formula	case	method	remark	result
In1 P1	$\mathrm{Se_{P}}$-$\mathrm{V_{In}}$, charge -1, spin 1/2, about Cs symmetry, nucleus: P with 4 In at 2.56 to 2.58 Å, 4.06 Å from the atom with the most spin, mean of 2 alike	r²SCAN on HSE06 geometries	the isotropic part lacks core polarization	A$_{iso}$(³¹P) 38.9 MHz; ³¹P anisotropic hyperfine coupling constant b (A∥ = a + 2b) 16.7 MHz
O_i point defect near the interface of a-HfO$_2$ on a-In$_2$O$_3$	amorphous In$_2$O$_3$ side of interface 1, depth 1.0 Å, bound to 1 Hf and 2 In in the +2 charge state, 2 Hf and 2 In in the -2 state	HISS	one site in one model; a metastable level in HSE06; the glass itself may hold the carrier; the defect moves or rebonds away from this site; not converged with the cell's size; its depth differs with its charge; the same calculation in HSE06 missed its lab check	trap energy E$_T$ − E$_V$ for the 0/-1 transition, with respect to the a-In$_2$O$_3$ valence band 2.81 eV